First-principles data

1. initially bare NiAl(110), after adsorbing 8.7 Br per nm², 0.92 nm² cell: r2SCAN+rVV10 (remark: this method missed its lab check on level shifts) φ 4.71 eV, change in surface work function compared with the surface before modification -0.16 eV
2. reaction Mo((CH3)3CN)2(N(CH3)2)2* → Mo(CH3C(CH2)(CH3)N)((CH3)3CN)(N(CH3)2)2* + H* on Mo(110) precovered with 24.0 B per nm², surface cell area 1.75 nm²: r2SCAN+rVV10//rev-vdW-DF2 (remark: the same calculation in rev-vdW-DF2 missed its lab check on clean surfaces' barriers; the search may have missed a lower arrangement of the layer; it binds differently on the clean surface) ΔETS relative to the clean surface (gas-phase reference for both) 2.01 eV
3. gaseous BMe2(OH2), name: aquadimethylboron: binary-encounter-Bethe (BEB) theory on Hartree-Fock orbitals with an ωB97M-V threshold (remark: not checked against measurements) peak total electron-impact ionisation cross-section 11.1 Å², position of the maximum in the electron ionisation cross-section 71 eV
4. clean GaAs(001) with the c(4×4)β reconstruction, reaction AsH3(g) → AsH2* + H* (dissociative adsorption) at the two atoms of one dimer (bare As and bare As), middle dimer in its block, cell area 1.28 nm²: HSE06-D3(BJ)//r2SCAN+rVV10 (remark: not checked against measurements; other bonds change too) energy of the product relative to the separated reactants 0.78 eV
5. diamond cubic Si (Fd-3m), Ga on Si's site next to interstitial Mn, in its lowest form at each charge: HSE (+1/0) charge transition level above the VBM at -1.5% hydrostatic volume change 0.847 eV, (+1/0) charge transition level above the VBM at +1.5% hydrostatic volume change 0.908 eV, defect level (+1/0) above Ev with -2% biaxial strain in the (001) plane, in the energetically preferred orientation 0.700 eV, defect level (+1/0) above Ev with +2% biaxial strain in the (001) plane, in the energetically preferred orientation 0.715 eV, thermodynamic transition level (+1/0) relative to the valence band maximum, uniaxial stress along [110] giving -1% strain, energetically preferred orientation 0.785 eV, thermodynamic transition level (+1/0) relative to the valence band maximum, uniaxial stress along [110] giving +1% strain, energetically preferred orientation 0.849 eV
6. substitutional hydrogen on an oxygen site (H_O) in amorphous InGaZnO₄, mean over sites, Fermi level at the conduction band minimum, against ½O₂ and ½H₂: DD-PBE0 (remark: a learned potential made the glass; not checked against measurements; some of its traps are shallow in r2SCAN, and may ionise in a larger cell) formation energy in charge state -1 4.37 eV
7. bare alpha-Al₂O₃ (0001), Cl atom (bonded to Si, and to Al of the surface; one of 2 alike) of intact adsorbed SiH2Cl2, surface coverage 0.73 nm⁻²: PBEsol ΔSCF on r2SCAN+rVV10 geometries (remark: not checked against measurements; at best metastable, as a reacted form is lower) Cl 2p3/2 XPS chemical shift referenced to the Cl atom bonded to Si in the free SiH₂Cl₂ molecule 0.08 eV
8. gas-phase reaction Se(NHtBu)2 → Se(NH2)(NHtBu) + Me2C=CH2: transition-state theory on CCSD(T)//PBE0-D3(BJ) (remark: not checked against measurements) log10 of the high-pressure-limit unimolecular rate constant k∞ in s⁻¹ at 200 °C -17.0, log10 of the high-pressure-limit unimolecular rate constant k∞ in s⁻¹ at 300 °C -11.6, log10 of the high-pressure-limit unimolecular rate constant k∞ in s⁻¹ at 400 °C -7.8